crystal	space group	system	theory	result	expt.
MoClF2	I4_1/amd, No. 141	transition: Néel	PBE force theorem, Monte Carlo	Néel temperature from the magnetic force theorem 242 K	-
fluorite-type PtSn2	Fm-3m	-	PBE	net spin moment 0.00 μB per atom	-
CaCu5-type LaCo5	-	double counting: fixed, kelvin: 600	PBEsol+DMFT at 600 K with a fixed double counting	magnetic-ion PDOS normalized to the total DOS at the poorer DMFT gap edge (0 when the gap is absent or determined by a wide band) 0.0 %	-
K6BiSb	Fm-3m	-	r2SCAN	net spin moment 0.00 μB per atom	-
Lu2Sn3Ge	Pmma	-	r2SCAN	ρ 9.07 g/cc; energy relative to competing phases 29 meV/atom; cohesive energy 4.24 eV per atom; DOS(EF) 0.37 per eV per atom	-
ordered Na0.5Li0.5AlTe2	I-4, No. 82	-	HSEsol	formation energy -0.80 eV per atom	-
Ba2FeWO6	Fm-3m	-	r²SCAN+U	net spin moment 0.00 μB per atom	-
Sr2FeInO5	Ima2, No. 46	-	r²SCAN+U	calculated VBM–CBM gap 1.46 eV	-
NiSc4BN4	P4/nmm	-	PBE	calculated VBM–CBM gap 0.00 eV	-
CsHgInF6	Pmmm, No. 47	-	r²SCAN+rVV10	G-modulus 14 GPa; Young's modulus 36 GPa	-
CaOsB	P63/mmc	-	r2SCAN	net spin moment 0.00 μB per atom	-
LuMn4Al8	I4/mmm, No. 139	-	r2SCAN	maximum magnetic moment on an individual atom 2.67 μ_B; saturation magnetisation μ_0M_s 0.00 T; absolute DOS spin polarization at EF 0.0 %; energy of the lowest non-ferromagnetic order relative to the ferromagnetic state -31 meV per magnetic atom	-
Ti5As6	Cmc2_1, No. 36	-	r2SCAN	calculated VBM–CBM gap 0.00 eV	-
Ag2ZnSiO4	Pc, No. 7	-	PBE	net spin moment 0.00 μB per atom	-
Fe5Si3	R-3m	-	r2SCAN	net spin moment 0.00 μB per atom	Fe5Si3 (D8_8 (Mn5Si3 type), P63/mcm): saturation moment per atom 0.606 μB (0 K)
Ni2SbTe2	P6_3/mmc, No. 194	-	r²SCAN+rVV10	occupied Ni d-band center -2.32 eV	-